Simulation summary

Crystal & Symmetry & Method & Lowest zone-centre optic mode frequency (negative when imaginary) [cm-1] \\
\hline
HgZn3S3Te & Cm & MACE-MPA-0 (machine-learned potential) & 29.79 \\